| Formula | Space group | Functional | Result |
|---|---|---|---|
| ZnBeTe2 | Pna21 | r²SCAN+rVV10 | heat of formation -0.49 eV per atom |
| rhombohedral CuPd₂Ge₄ | R-3m | r2SCAN | unscreened free-carrier plasma energy ħω_p 6.39 eV; unscreened plasma energy (minimum over polarisation directions) 5.50 eV; lowest plasmon energy 16.55 eV; plasmonic figure of merit −ε′/ε″ at 633 nm 0.49; solar absorptivity of the opaque material 27 %; luminous transmittance of a 10 nm thick film 20 % |
| monoclinic GaSr₂Br | P2₁/m | r²SCAN+rVV10 | closest Ga–Ga contact distance 2.77 Å; shortest Sr–Ga bond length 3.21 Å; shortest Sr–Br bond length 3.29 Å |
| tetragonal AlNbRu₂ | P4/mmm | r2SCAN | heat of formation -0.65 eV per atom |
| monoclinic RuLa₂BaO₇ | P2₁/c | r2SCAN | bulk modulus 100 GPa |
| monoclinic La₄N₂TeSe₂ | C2/m | HSE06 | calculated bandgap 1.61 eV |
| LaRh2ZnSi | P4/nmm | r2SCAN | volume 17.9 A^3/atom |
| monoclinic IrAgS₂ | P2/c | r²SCAN shifted to the HSE06 gap | calculated onset energy in excess of the band gap Eg 0.21 eV; direct optical absorption onset E_onset at 10 μm⁻¹ 2.15 eV; direct optical absorption coefficient α at λ = 589 nm 8.5 per μm; ideal solar cell efficiency for a 0.5 μm thick absorber with direct absorption only 22.7 % |